We ran PBE0-D3(BJ)//ωB97X-D3(BJ) on the gas-phase dissociative electron attachment e⁻ + MoCl4I → MoCl4 + I⁻ (remark: not checked against measurements) and found that its thermochemical reaction threshold ΔE(0 K) is -2.28 eV. We ran B2GP-PLYP-D3(BJ)//ωB97X-D3(BJ) on the gas-phase dissociative electron attachment e⁻ + dmbd → CH3C(CH2)C(CH2)2 + H⁻ (parent molecule: 2,3-dimethyl-1,3-butadiene) (remark: not checked against measurements) and found that its thermochemical reaction threshold ΔE(0 K) is 3.29 eV. When dissociative electron attachment to gas-phase GeCl3(O2CH) yielding Cl⁻ and GeCl2(O2CH) is calculated with PBE0-D3(BJ)//ωB97X-D3(BJ) (remark: not checked against measurements), the thermochemical reaction threshold ΔE(0 K) is 0.19 eV. We ran CCSD(T)//ωB97X-D3(BJ) on the gas-phase ion-pair formation e⁻ + SiCl2(OMe) → SiCl2⁻ + OCH3⁺ (rearranged) + e⁻ (remark: not checked against measurements) and found that its thermochemical reaction threshold ΔE(0 K) is 9.04 eV.